1. chalcopyrite ZnSiAs2, temperature: 300: PBEsol κL in the highest-conductivity direction (BTE, PBEsol, 300 K) 20.16 W m⁻¹ K⁻¹, lowest directional κL at room temperature from the PBEsol phonon Boltzmann transport equation 17.58 W m⁻¹ K⁻¹, κL,max/κL,min at room temperature from the PBEsol phonon BTE 1.15, average κL at room temperature without isotope scattering (PBEsol, phonon BTE) 19.94 W m⁻¹ K⁻¹, average phonon linewidth-to-frequency ratio at room temperature from the Boltzmann transport equation with PBEsol 0.5 %, MFP above which phonons contribute half of κL at room temperature from the Boltzmann transport equation with PBEsol 283.2 nm
2. SrBeF4 (P2_1/c, No. 14), temperature: 300: PBEsol κL in the highest-conductivity direction (BTE, PBEsol, 300 K) 1.60 W m⁻¹ K⁻¹, average κL at room temperature without isotope scattering (PBEsol, phonon BTE) 1.45 W m⁻¹ K⁻¹, 4ph share of the total scattering rate of heat-carrying phonons in a PBEsol phonon BTE calculation at room temperature 16 %, MFP above which phonons contribute half of κL at room temperature from the Boltzmann transport equation with PBEsol 9.3 nm
3. RbRhO2 (R-3m, No. 166), temperature: 300: PBEsol κL in the highest-conductivity direction (BTE, PBEsol, 300 K) 33.48 W m⁻¹ K⁻¹, smallest principal value of the PBEsol lattice thermal conductivity tensor at room temperature 8.02 W m⁻¹ K⁻¹, ratio of highest to lowest directional phonon thermal conductivity at room temperature calculated with PBEsol 4.2, average κL at room temperature without isotope scattering (PBEsol, phonon BTE) 25.44 W m⁻¹ K⁻¹, average phonon linewidth-to-frequency ratio at room temperature from the Boltzmann transport equation with PBEsol 0.8 %, MFP above which phonons contribute half of κL at room temperature from the Boltzmann transport equation with PBEsol 33.2 nm
4. RhBO3 (R-3c, No. 167), temperature: 300, grain: 20: PBEsol κL in the highest-conductivity direction (BTE, PBEsol, 300 K) 63.53 W m⁻¹ K⁻¹, average κL at room temperature without isotope scattering (PBEsol, phonon BTE) 61.04 W m⁻¹ K⁻¹, 4ph share of the total scattering rate of heat-carrying phonons in a PBEsol phonon BTE calculation at room temperature 3 %, MFP above which phonons contribute half of κL at room temperature from the Boltzmann transport equation with PBEsol 164.4 nm
5. PrAcO2Te (P4/nmm, No. 129), temperature: 300: PBEsol κL in the highest-conductivity direction (BTE, PBEsol, 300 K) 8.74 W m⁻¹ K⁻¹, average κL at room temperature without isotope scattering (PBEsol, phonon BTE) 6.67 W m⁻¹ K⁻¹, 4ph share of the total scattering rate of heat-carrying phonons in a PBEsol phonon BTE calculation at room temperature 13 %, MFP above which phonons contribute half of κL at room temperature from the Boltzmann transport equation with PBEsol 21.4 nm
6. RhF3 (R-3c, No. 167), temperature: 300: PBEsol κL in the highest-conductivity direction (BTE, PBEsol, 300 K) 33.73 W m⁻¹ K⁻¹, smallest principal value of the PBEsol lattice thermal conductivity tensor at room temperature 20.57 W m⁻¹ K⁻¹, ratio of highest to lowest directional phonon thermal conductivity at room temperature calculated with PBEsol 1.6, average κL at room temperature without isotope scattering (PBEsol, phonon BTE) 24.96 W m⁻¹ K⁻¹, average phonon linewidth-to-frequency ratio at room temperature from the Boltzmann transport equation with PBEsol 2.0 %, MFP above which phonons contribute half of κL at room temperature from the Boltzmann transport equation with PBEsol 65.7 nm
7. hexagonal Li2O2 (P63/mmc), temperature: 300: PBEsol κL in the highest-conductivity direction (BTE, PBEsol, 300 K) 6.15 W m⁻¹ K⁻¹, average κL at room temperature without isotope scattering (PBEsol, phonon BTE) 5.75 W m⁻¹ K⁻¹, 4ph share of the total scattering rate of heat-carrying phonons in a PBEsol phonon BTE calculation at room temperature 19 %, MFP above which phonons contribute half of κL at room temperature from the Boltzmann transport equation with PBEsol 5.6 nm
8. Ga2B4P5O20(PO4) (P-4, No. 81), temperature: 300: PBEsol κL in the highest-conductivity direction (BTE, PBEsol, 300 K) 9.45 W m⁻¹ K⁻¹, average κL at room temperature without isotope scattering (PBEsol, phonon BTE) 7.36 W m⁻¹ K⁻¹, 4ph share of the total scattering rate of heat-carrying phonons in a PBEsol phonon BTE calculation at room temperature 31 %, MFP above which phonons contribute half of κL at room temperature from the Boltzmann transport equation with PBEsol 15.5 nm
9. Li4MgWN4 (Pmmn, No. 59), temperature: 300: PBEsol κL in the highest-conductivity direction (BTE, PBEsol, 300 K) 11.32 W m⁻¹ K⁻¹, average κL at room temperature without isotope scattering (PBEsol, phonon BTE) 9.88 W m⁻¹ K⁻¹, 4ph share of the total scattering rate of heat-carrying phonons in a PBEsol phonon BTE calculation at room temperature 3 %, MFP above which phonons contribute half of κL at room temperature from the Boltzmann transport equation with PBEsol 62.0 nm, a-axis lattice thermal conductivity at room temperature (BTE, PBEsol) 10.48 W m⁻¹ K⁻¹, lattice thermal conductivity along the b axis at room temperature from the Boltzmann transport equation with PBEsol 11.32 W m⁻¹ K⁻¹
10. NaZn2ScS4 (P-3m1, No. 164), temperature: 300: PBEsol κL in the highest-conductivity direction (BTE, PBEsol, 300 K) 6.84 W m⁻¹ K⁻¹, lowest directional κL at room temperature from the PBEsol phonon Boltzmann transport equation 1.86 W m⁻¹ K⁻¹, κL,max/κL,min at room temperature from the PBEsol phonon BTE 3.68, average κL at room temperature without isotope scattering (PBEsol, phonon BTE) 5.32 W m⁻¹ K⁻¹, average phonon linewidth-to-frequency ratio at room temperature from the Boltzmann transport equation with PBEsol 1.6 %, fraction of lattice thermal conductivity due to wave-like tunneling at room temperature from the Boltzmann transport equation with PBEsol 4 %
11. half-Heusler NbRuSb, temperature: 300: PBEsol κL in the highest-conductivity direction (BTE, PBEsol, 300 K) 21.93 W m⁻¹ K⁻¹, lowest directional κL at room temperature from the PBEsol phonon Boltzmann transport equation 21.93 W m⁻¹ K⁻¹, κL,max/κL,min at room temperature from the PBEsol phonon BTE 1.00, average κL at room temperature without isotope scattering (PBEsol, phonon BTE) 22.54 W m⁻¹ K⁻¹, average phonon linewidth-to-frequency ratio at room temperature from the Boltzmann transport equation with PBEsol 0.4 %, fraction of lattice thermal conductivity due to wave-like tunneling at room temperature from the Boltzmann transport equation with PBEsol 0.0 %
12. SrTh2N2F4 (I4/mmm), temperature: 300: PBEsol κL in the highest-conductivity direction (BTE, PBEsol, 300 K) 7.94 W m⁻¹ K⁻¹, lowest directional κL at room temperature from the PBEsol phonon Boltzmann transport equation 2.41 W m⁻¹ K⁻¹, κL,max/κL,min at room temperature from the PBEsol phonon BTE 3.30, average κL at room temperature without isotope scattering (PBEsol, phonon BTE) 6.10 W m⁻¹ K⁻¹, average phonon linewidth-to-frequency ratio at room temperature from the Boltzmann transport equation with PBEsol 3.1 %, fraction of lattice thermal conductivity due to wave-like tunneling at room temperature from the Boltzmann transport equation with PBEsol 6 %
13. CaUO4 (R-3m, No. 166), temperature: 300: PBEsol κL in the highest-conductivity direction (BTE, PBEsol, 300 K) 10.98 W m⁻¹ K⁻¹, lowest directional κL at room temperature from the PBEsol phonon Boltzmann transport equation 7.32 W m⁻¹ K⁻¹, κL,max/κL,min at room temperature from the PBEsol phonon BTE 1.50, average κL at room temperature without isotope scattering (PBEsol, phonon BTE) 9.79 W m⁻¹ K⁻¹, average phonon linewidth-to-frequency ratio at room temperature from the Boltzmann transport equation with PBEsol 1.9 %, MFP above which phonons contribute half of κL at room temperature from the Boltzmann transport equation with PBEsol 20.3 nm
14. NaSbTeO6 (P312), temperature: 300: PBEsol κL in the highest-conductivity direction (BTE, PBEsol, 300 K) 13.37 W m⁻¹ K⁻¹, lowest directional κL at room temperature from the PBEsol phonon Boltzmann transport equation 1.52 W m⁻¹ K⁻¹, κL,max/κL,min at room temperature from the PBEsol phonon BTE 8.81, average κL at room temperature without isotope scattering (PBEsol, phonon BTE) 9.53 W m⁻¹ K⁻¹, average phonon linewidth-to-frequency ratio at room temperature from the Boltzmann transport equation with PBEsol 1.7 %, fraction of lattice thermal conductivity due to wave-like tunneling at room temperature from the Boltzmann transport equation with PBEsol 2 %
15. LaSeBr (Pnma, No. 62), temperature: 300: PBEsol κL in the highest-conductivity direction (BTE, PBEsol, 300 K) 0.62 W m⁻¹ K⁻¹, lowest directional κL at room temperature from the PBEsol phonon Boltzmann transport equation 0.56 W m⁻¹ K⁻¹, κL,max/κL,min at room temperature from the PBEsol phonon BTE 1.12, average κL at room temperature without isotope scattering (PBEsol, phonon BTE) 0.58 W m⁻¹ K⁻¹, average phonon linewidth-to-frequency ratio at room temperature from the Boltzmann transport equation with PBEsol 7.9 %, fraction of lattice thermal conductivity due to wave-like tunneling at room temperature from the Boltzmann transport equation with PBEsol 35 %
16. CeThO4 (R-3m), temperature: 300: PBEsol κL in the highest-conductivity direction (BTE, PBEsol, 300 K) 10.97 W m⁻¹ K⁻¹, lowest directional κL at room temperature from the PBEsol phonon Boltzmann transport equation 10.13 W m⁻¹ K⁻¹, κL,max/κL,min at room temperature from the PBEsol phonon BTE 1.08, average κL at room temperature without isotope scattering (PBEsol, phonon BTE) 10.70 W m⁻¹ K⁻¹, average phonon linewidth-to-frequency ratio at room temperature from the Boltzmann transport equation with PBEsol 2.1 %, fraction of lattice thermal conductivity due to wave-like tunneling at room temperature from the Boltzmann transport equation with PBEsol 4 %
17. marcasite-type OsP2, temperature: 300: PBEsol κL in the highest-conductivity direction (BTE, PBEsol, 300 K) 46.69 W m⁻¹ K⁻¹, smallest principal value of the PBEsol lattice thermal conductivity tensor at room temperature 41.88 W m⁻¹ K⁻¹, ratio of highest to lowest directional phonon thermal conductivity at room temperature calculated with PBEsol 1.1, average κL at room temperature without isotope scattering (PBEsol, phonon BTE) 44.82 W m⁻¹ K⁻¹, average phonon linewidth-to-frequency ratio at room temperature from the Boltzmann transport equation with PBEsol 0.5 %, MFP above which phonons contribute half of κL at room temperature from the Boltzmann transport equation with PBEsol 180.7 nm
18. Th2COCl2 (P-4m2, No. 115), temperature: 300: PBEsol κL in the highest-conductivity direction (BTE, PBEsol, 300 K) 5.62 W m⁻¹ K⁻¹, smallest principal value of the PBEsol lattice thermal conductivity tensor at room temperature 1.51 W m⁻¹ K⁻¹, ratio of highest to lowest directional phonon thermal conductivity at room temperature calculated with PBEsol 3.7, average κL at room temperature without isotope scattering (PBEsol, phonon BTE) 4.28 W m⁻¹ K⁻¹, average phonon linewidth-to-frequency ratio at room temperature from the Boltzmann transport equation with PBEsol 2.4 %, MFP above which phonons contribute half of κL at room temperature from the Boltzmann transport equation with PBEsol 12.5 nm
19. triclinic BiTaO4, temperature: 300: PBEsol κL in the highest-conductivity direction (BTE, PBEsol, 300 K) 2.62 W m⁻¹ K⁻¹, average κL at room temperature without isotope scattering (PBEsol, phonon BTE) 2.20 W m⁻¹ K⁻¹, 4ph share of the total scattering rate of heat-carrying phonons in a PBEsol phonon BTE calculation at room temperature 10 %, MFP above which phonons contribute half of κL at room temperature from the Boltzmann transport equation with PBEsol 11.6 nm
20. delafossite CuRhO2, temperature: 300: PBEsol κL in the highest-conductivity direction (BTE, PBEsol, 300 K) 64.74 W m⁻¹ K⁻¹, lowest directional κL at room temperature from the PBEsol phonon Boltzmann transport equation 60.39 W m⁻¹ K⁻¹, κL,max/κL,min at room temperature from the PBEsol phonon BTE 1.07, average κL at room temperature without isotope scattering (PBEsol, phonon BTE) 64.92 W m⁻¹ K⁻¹, mean relative phonon linewidth Γ/ω (PBEsol, 300 K) 0.7 %, MFP above which phonons contribute half of κL at room temperature from the Boltzmann transport equation with PBEsol 79.9 nm